Simulation summary

Q: What does HSE06 give for Sc3Y2 (I4/mmm, No. 139)?
A: The DOS near EF (about ±0.4 eV) is 1.393 states/eV per atom.

Task: estimate the r2SCAN result for a neutral Cu-on-Si antisite in Ag2CuSiS4 (I-4) (32-atom cell, from the pure elements).
Answer: formation enthalpy 2.61 eV

Task: estimate the HSE06 result for a neutral Zr vacancy in ZrMoS2Te2 (P3m1) (24-atom cell).
Answer: DOS near EF (about ±0.4 eV) 0.205 states/eV per atom

Task: estimate the BEEF-vdW result for a (001)-oriented surface of GaEu (C2/m, No. 12) (5.2 Å slab).
Answer: work function Φ 2.89 eV

Q: What does HSE06 give for a (11-20)-oriented surface of ZnNiCaSr (R3m, No. 160) (4.2 Å slab)?
A: The calculated band gap is 0.00 eV.

Q: What does HSE06 give for Si substituting for Ga (8-fold site) in MgCo4Ga3 (R-3m) (1 in 12)?
A: The DOS near EF (about ±0.4 eV) is 0.166 states/eV per atom.

Q: What does r2SCAN give for a neutral vacant Sn site in strontium orthostannate (Pbam, No. 55) (supercell of 28 atoms) (remark: doubtful)?
A: The net spin magnetisation per cell is 0.000 Bohr magnetons.

Q: What does HSE06 give for Zn6Hg12TeS11Se6 (Cm, No. 8)?
A: The calculated widest gap in the density of states around EF is 0.754 eV and the calculated gap between the highest occupied and lowest unoccupied levels is 0.754 eV.

Task: estimate the r2SCAN+D3(BJ) result for a Bi atom occupying a Se lattice site in a sheet of MgPSe3 (substituted fraction x = 1/24).
Answer: calculated widest gap in the density of states around EF 0.921 eV and calculated gap between the highest occupied and lowest unoccupied levels 0.921 eV

Q: What does MS-PBEl give for a neutral native Sb interstitial in SnSb11 (P3m1, No. 156) (supercell of 48 atoms)?
A: The DOS near EF (about ±0.4 eV) is 0.334 states/eV per atom.

Task: estimate the MACE-MPA-0 (machine-learned potential) result for a (100)-oriented surface of Sn4AuSb2 (C2/m, No. 12) (17.8 Å slab).
Answer: surface formation energy 0.29 J/m2

Q: What does HSE06 give for a Te atom occupying a P lattice site in a sheet of AlLiP2S6 (substituted fraction x = 1/8)?
A: The electron affinity (EA) is 4.89 eV.

Q: What does MACE-MPA-0 (machine-learned potential) give for Ba2IrO4 (I4/mmm)?
A: The E_form is -2.01 eV per atom.

Task: estimate the r2SCAN result for the (311) surface of L12 TaIr3 (Pm-3m) (5.9 Å film).
Answer: surface formation energy 3.59 J/m2

Q: What does HISS give for Pd substituting for Ni (11-fold site) in YNi2Zn (Pmma) (6.25% Pd)?
A: The DOS near EF (about ±0.4 eV) is 0.463 states/eV per atom.

Task: estimate the TASK result for Se substituting for S (site 6 of 8) in Mg3Cd2Zn3S8 (Pm) (1 in 16).
Answer: calculated widest gap in the density of states around EF 3.502 eV and calculated gap between the highest occupied and lowest unoccupied levels 3.502 eV